Q: What does transition-state theory on RPBE//r2SCAN+rVV10 give for the etch step Cl2(g) → Cl (on a further Si) + Cl (on its neighbour Si), with the surface's Si-Si and Si-Si and Si-H parted (the first reaction of Cl2 near the Si-Si back bond of (*Si)3SiH) on Si(111), with one H on each top Si atom (1.15 nm² cell) (remark: r2SCAN+rVV10 missed its lab check on barriers; another bond may react more easily)?
A: The log10 of the rate of crossing the barrier in s⁻¹ (from the gas at 1 Torr, per free site, 25 °C) is -11.3, the log10 of the rate of crossing the barrier in s⁻¹ (from the gas at 1 Torr, per free site, 250 °C) is -5.4 and the log10 of the rate of crossing the barrier in s⁻¹ (from the gas at 1 Torr, per free site, 600 °C) is -2.2.